First-principles data

MACE-MPA-0 (machine-learned potential) predicts that Al5NiCo (Cm) has an atomic volume of 13.8 A^3/atom.
PBEsol gives Si3P4 (Fd-3m) (remark: doubtful) an electronic density of states near the Fermi level (within about 0.4 eV) of 0.377 states/eV per atom.